DFT results

Ta(CH3)3Cl2* + H* → Ta(CH3)2Cl2* + CH4* on the N-terminated ε-TaN(10-11) surface | rev-vdW-DF2 (remark: this method puts whole depositions too far uphill) | ΔE of reaction with adsorbates at infinite separation -0.30 eV
Si(110) surface with all other surface sites capped by H, reaction GaCl3(g) → GaCl2* + Cl* (dissociative adsorption) at two bonded surface atoms (bare Si and bare Si), periodic surface cell, 1.25 nm² | HSE06-D3(BJ)//r2SCAN+rVV10 with a CCSD(T) cluster correction (remark: not checked against measurements) | product energy referenced to the separated reactants -2.91 eV
Mo(110) with 3.6×10¹⁴ F/cm² on its terrace, etch step *MoF2 + *F → MoF3(g) (the Mo is an adatom, and takes F from the terrace), 1.12 nm^2 surface supercell | r2SCAN+rVV10 (remark: not checked against measurements; a structure isn't fully relaxed) | reaction energy to the adsorbed products, before desorption 0.74 eV
dissociation of adsorbed CN into C and N adatoms on the Si-terminated NiSi2(111) surface | rev-vdW-DF2 (remark: not checked against measurements) | ΔE of reaction with adsorbates at infinite separation 1.98 eV
surface reaction NbBr* + H* → Nb* + HBr* on the Si-terminated NbSi2(10-12) surface | RPBE//rev-vdW-DF2 (remark: this method puts whole depositions too far uphill; the surface itself rearranges) | ΔE of reaction with adsorbates at infinite separation 2.47 eV
elementary step *CH3CH2CHC → *CH3CHCHC + *H on the Ni/Si-terminated (010) facet of NiSi in the cell setting with b < a < c | r2SCAN+rVV10//rev-vdW-DF2 (remark: not checked against measurements) | ΔE of reaction with adsorbates at infinite separation -0.41 eV
SiOCH, modeled as methylated amorphous SiO2 with 2.8 Si-CH3 and 1.4 OH per nm², reaction O-H* + MoCl5 → O-MoCl4* + HCl, simulation cell cross-section 1.45 nm² | rev-vdW-DF2//r2SCAN+rVV10 (remark: not checked against measurements; one patch of a glass that a learned potential made; the slab may have a lower form) | energy of the adsorbed products relative to the separated reactants -0.55 eV | reaction energy from the separated reactants to the separated products -0.28 eV | byproduct desorption energy, E_des 0.27 eV
dissociation of CCC* into C2* and C* on Ni-terminated δ-Ni2Si(100) (lattice parameters b < a < c) | optB88-vdW//rev-vdW-DF2 (remark: not checked against measurements) | ΔE of reaction with adsorbates at infinite separation 0.22 eV
the reaction CCHCH2CCCHC* → CHCCCH2CHC* + C* on Ir(111) | r2SCAN+rVV10//rev-vdW-DF2 (remark: not checked against measurements) | ΔE of reaction with adsorbates at infinite separation 0.02 eV
the reaction CH2NH2* → CH2* + NH2* on Si-terminated TaSi2(10-12) | rev-vdW-DF2 (remark: not checked against measurements; the surface itself rearranges) | ΔE of reaction with adsorbates at infinite separation -0.76 eV
RuOF* dissociation to RuO* + F* on Zn/Ru(0001) with 13.8 Zn atoms/nm², cell cross-section 1.02 nm^2 | rev-vdW-DF2 (remark: this method puts whole depositions too far uphill; the surface itself rearranges) | ΔE of reaction with adsorbates at infinite separation -0.54 eV
the reaction CH3OH* → CH3O* + H* on Si-terminated C49-TiSi2(021) (axes a < c < b) | RPBE//rev-vdW-DF2 (remark: not checked against measurements) | ΔE of reaction with adsorbates at infinite separation -1.12 eV
amorphous GeS2, reaction S-S + HF → S-F + H-S of one molecule with one S-S bond, at one 2.06 Å bond picked for a low transition state, with the attacked S bonded to 2 S, and the leaving S to 1 S and 1 Ge at an angle of 96° to the bond | r2SCAN+rVV10 (remark: this method missed its lab check on reaction energies; a learned potential made the glass) | net reaction energy E_rxn (reference: molecule in vacuum and empty glass matrix, negative values favorable) 1.22 eV
reaction Al(CH3CH(CH3)O)(C2H5)2* → Al(CH3CH(CH3)O)(C2H5)* + C2H5* on Al-terminated γ-TiAl(110) | optB88-vdW//rev-vdW-DF2 (remark: this method puts whole depositions too far uphill) | ΔE of reaction with adsorbates at infinite separation -0.05 eV
reaction SiBr3I* → SiBr2I* + Br* on Si-terminated ZrSi2(021) (axes c < a < b) | rev-vdW-DF2 (remark: not checked against measurements) | ΔE of reaction with adsorbates at infinite separation -1.73 eV
the reaction CH3N(C)CH2CH* → CH3N(C)CH2C* + H* on Al/Co-terminated CoAl(110) | r2SCAN+rVV10//rev-vdW-DF2 (remark: not checked against measurements; the energy of spin polarization is rev-vdW-DF2's; the program warned about an electronic state; the slab's lower magnetic state isn't used) | ΔE of reaction with adsorbates at infinite separation -0.70 eV
loss of one H atom from adsorbed Mo(OH) to the surface, forming MoO* and H*, on Si-terminated MoSi2(112) in the tetragonal phase | r2SCAN+rVV10//rev-vdW-DF2 (remark: this method puts whole depositions too far uphill) | ΔE of reaction with adsorbates at infinite separation -0.40 eV
cyclo[CH(SiCl)CHCHCHCH]* -> cyclo[CH(Si)CHCHCHCH]* + Cl* on Si-terminated Mo3Si(110) | optB88-vdW//rev-vdW-DF2 (remark: not checked against measurements) | ΔE of reaction with adsorbates at infinite separation 0.32 eV
surface reaction CH3CH(CH3)NC(CH3)NC(CH)CH3_ads → CH3CH(CH3)NC(CH3)N_ads + CH3CCH_ads at the Co/Si-terminated (100) surface of CoSi | r2SCAN+rVV10//rev-vdW-DF2 (remark: not checked against measurements; the slab's lower magnetic state isn't used) | ΔE of reaction with adsorbates at infinite separation -0.04 eV
H-terminated Si0.5Ge0.5(100)-(2×1) (one H per dimer atom), reaction Si-H* + Hf(NMe2)4 → Si-Hf(NMe2)3* + HNMe2 (Hf(NMe2)4 = tetrakis(dimethylamido)hafnium), simulation cell cross-section 1.22 nm² | ωB97M-V//r2SCAN+rVV10 (remark: not checked against measurements; one random arrangement of the alloy) | energy of the adsorbed products relative to the separated reactants -0.81 eV | reaction energy from the separated reactants to the separated products -0.24 eV | byproduct desorption energy, E_des 0.57 eV
loss of one H atom from adsorbed CH3NCH2 to the Hf/N-terminated HfN(100) surface, leaving CH3NCH* and H* | RPBE//rev-vdW-DF2 (remark: not checked against measurements; the program warned about an electronic state) | ΔE of reaction with adsorbates at infinite separation 0.15 eV
the reaction SiH2I2* → SiHI2* + H* on Si-terminated MnP-type RhSi(011) (axes b < a < c) | optB88-vdW//rev-vdW-DF2 (remark: not checked against measurements) | ΔE of reaction with adsorbates at infinite separation -1.31 eV
amorphous Al2O3 with 7.2 OH per 100 Å² of surface, reaction Mo(MeCp)(CO)2(NO) → Mo(MeCp)(CO)(NO)* + CO (Mo(MeCp)(CO)2(NO) = dicarbonyl(methylcyclopentadienyl)(nitrosyl)molybdenum), simulation cell cross-section 1.11 nm² | optB88-vdW//r2SCAN+rVV10 (remark: not checked against measurements; one patch of a glass that a learned potential made; the slab has a lower form) | energy of the adsorbed products relative to the separated reactants -0.34 eV | reaction energy from the separated reactants to the separated products -0.09 eV | byproduct desorption energy, E_des 0.25 eV
pristine RuAl(110) surface, etch step HBr(g) → Br (on 2 Ru) + H (on 2 Ru) (HBr breaking its H-Br bond), 1.00 nm^2 surface supercell | RPBE//r2SCAN+rVV10 (remark: not checked against measurements; a state may be no true minimum; its electronic state is in doubt; r2SCAN+rVV10's magnetism here may be an artefact) | energy of reaction, separated reactants to product -1.84 eV
amorphous Si3N4 with 4.3 NH2 and 4.3 NH per nm², reaction N-H* + TiI4 → N-TiI3* + HI, 1.16 nm² cell | rev-vdW-DF2//r2SCAN+rVV10 (remark: not checked against measurements; its edge-sharing tetrahedra may be unusually reactive; one patch of a glass that a learned potential made; other bonds change too; the slab has a lower form) | reaction energy from the separated reactants to the separated products -0.38 eV
wurtzite CoO(0001) with 5.7 bridging OH per nm² (a model of native cobalt oxide), reaction Ru(tmm)(CO)3 → Ru(tmm)(CO)2* + CO (Ru(tmm)(CO)3 = tricarbonyl(trimethylenemethane)ruthenium), simulation cell cross-section 1.40 nm² | rev-vdW-DF2//r2SCAN+rVV10 (remark: not checked against measurements; this method nearly closes the oxide's gap) | energy of the adsorbed products relative to the separated reactants 0.35 eV | reaction energy from the separated reactants to the separated products 0.76 eV | byproduct desorption energy, E_des 0.41 eV
CH3CH(CH3)O* → CH3C(CH3)O* + H* on W(110) | rev-vdW-DF2 (remark: not checked against measurements) | ΔE of reaction with adsorbates at infinite separation -0.12 eV
amorphous TiO2 with 4.1 OH per 100 Å² of surface, reaction HfCl4 → HfCl3* + Cl*, simulation cell cross-section 1.46 nm² | r2SCAN+rVV10 (remark: not checked against measurements; one patch of a glass that a learned potential made; other bonds change too) | energy of the adsorbed products relative to the separated reactants -1.79 eV
hydrogen transfer from adsorbed CH4 to the Si-terminated TiSi(210) surface (b < c < a setting) to form adsorbed CH3 | rev-vdW-DF2 (remark: not checked against measurements) | ΔE of reaction with adsorbates at infinite separation 0.40 eV
the reaction SiH3OC(CH3)(CHC(CH3)(O))* → acac* + SiH3* on Co(0001), acac: acetylacetonate | optB88-vdW//rev-vdW-DF2 (remark: not checked against measurements; a lower, chelated state may have been missed) | ΔE of reaction with adsorbates at infinite separation -1.52 eV
uncovered Rh(111) surface, reaction C5H5* → C5H4* + H* (ligand's decomposition on a metal; following CpH → C5H5* + H), periodic surface cell, 0.99 nm² | rev-vdW-DF2//r2SCAN+rVV10 (remark: not checked against measurements; its electronic state is in doubt; r2SCAN+rVV10's magnetism here may be an artefact) | reaction energy ΔE 0.68 eV
the reaction Mo(NH)F6* + H* → Mo(NH)F5* + HF* on Mo/N-terminated β-Mo2N(001) | optB88-vdW//rev-vdW-DF2 (remark: this method puts whole depositions too far uphill) | ΔE of reaction with adsorbates at infinite separation 0.11 eV